Calculated properties

Compound, Functional, Remark, Heat of reaction ΔH at 298 K [kJ/mol]
gas-phase abstraction reaction of AlCl3 with GeH3 to give AlCl2 and GeH3Cl, PW6B95-D3(BJ)//ωB97X-D3(BJ), -, 67.3
gas-phase formation of Hf(OOH)F3 and HF from HfF4 and H2O2 by protonolysis, PBE0-D3(BJ)//ωB97X-D3(BJ), the same calculation in ωB97M-V missed its lab check on transition metals' reaction enthalpies, 30.6
gas-phase abstraction Ru(MeCp)2 + Cl → Ru(cyclo[C(CH2)CHCHCHCH])(MeCp) + HCl, PBE0-D3(BJ)//ωB97X-D3(BJ), the same calculation in ωB97M-V missed its lab check on transition metals' reaction enthalpies, -48.8
gas-phase reaction WO2Cl2 + (CH3)2NNH2 → WO2(CH3N(CH3)NH)Cl + HCl, PBE0-D3(BJ)//ωB97X-D3(BJ), the same calculation in ωB97M-V missed its lab check on transition metals' reaction enthalpies, -3.7